DFT results

When the reaction Al(py)* + pyridine(g) → Al(py)2* (py = pyridine) at a top Al atom (originally bonded to 5 F) on α-AlF₃(01-12) at the pentacoordinated surface site (1.92 nm² surface cell) is calculated with r²SCAN+rVV10 (remark: not checked against measurements; a state may be metastable), the reaction energy of ligand uptake is 0.77 eV.
We ran rev-vdW-DF2//r²SCAN+rVV10 on the reaction Hf* + H(Me2amd)(g) → Hf(Me2amd)* + H* (on O) (Me2amd = N,N'-dimethylacetamidinate) at a top Hf atom (originally bonded to 5 O) on adsorbate-free amorphous HfO₂ (1.19 nm² surface cell) (remark: not checked against measurements; one patch of a glass that a learned potential made) and found that its reaction energy of ligand uptake is -2.28 eV.
We ran rev-vdW-DF2//r²SCAN+rVV10 on the reaction Co* + CO(g) → Co(CO)* at the added Co atom (originally bonded to 4 Cl) on CoCl₂(10-14) slab with one more CoCl₂ unit (1.49 nm² surface cell) (remark: not checked against measurements) and found that its reaction energy of ligand uptake is -1.37 eV.
We ran rev-vdW-DF2//r²SCAN+rVV10 on the reaction Zn(OiPr)* + iPrOH(g) → Zn(OiPr)2* + H* (on O) at a top Zn atom (originally bonded to 3 O) on clean (10-10)-oriented slab of wurtzite ZnO (1.34 nm² surface cell) (remark: not checked against measurements) and found that its reaction energy of ligand uptake is -1.41 eV.
When the reaction Al(Me2amd)* + F* + H(Me2amd)(g) → Al(Me2amd)2* + HF(g) (Me2amd = N,N'-dimethylacetamidinate) at a top Al atom (originally bonded to 2 O and 2 F) on F-covered amorphous Al₂O₃ (7.2 F atoms/nm²) (1.11 nm² surface cell) is calculated with rev-vdW-DF2//r²SCAN+rVV10 (remark: not checked against measurements; crowded by its periodic images; one patch of a glass that a learned potential made; the surface is metastable, as it has a lower form), the reaction energy of ligand uptake is 0.63 eV.
We ran rev-vdW-DF2//r²SCAN+rVV10 on the reaction AlI2* + F* + HI(g) → AlI3* + HF(g) at a top Al atom (originally bonded to 4 F and 2 O) on AlOF in the amorphous phase (rebuilt surface geometry, in-plane cell area 1.39 nm²) (remark: not checked against measurements; a state may be metastable; one site of one small amorphous model) and found that its reaction energy of ligand uptake is 1.51 eV.
When the reaction Ti(acac)* + Hacac(g) → Ti(acac)2* + H* (on O) at a top Ti atom (originally bonded to 5 O) on bare rutile TiO2(110) (1.15 nm² cell) is calculated with HSE06-D3(BJ)//r²SCAN+rVV10 (remark: not checked against measurements; a state may be metastable; crowded by its periodic images; sensitive to the slab's thickness), the reaction energy of ligand uptake is -0.30 eV.
When the reaction Hf(acac)3* + F* + Hacac(g) → Hf(acac)4* + HF(g) at the added Hf atom (originally bonded to 6 F) on HfF4(100) with one added HfF4 unit (1.52 nm² cell) is calculated with ωB97M-V//r²SCAN+rVV10 (remark: not checked against measurements; a state may be metastable; crowded by its periodic images), the reaction energy of ligand uptake is 0.66 eV.